{"compound": "4H-silicon carbide", "system": "silicon-site vanadium next to a silicon-on-carbon antisite defect, 4H polytype, charge -1, spin 1, on the quasi-cubic site of C and the quasi-cubic site of Si, about C3v symmetry, nucleus: V with 4 C at 2.00 to 2.42 Å and 4 Si at 2.28 to 2.65 Å, part of the defect and with the most spin", "method": "DD-PBE0 on HSE06 geometries", "remark": "not checked against measurements", "⁵¹V quadrupolar coupling constant [MHz]": 3.00}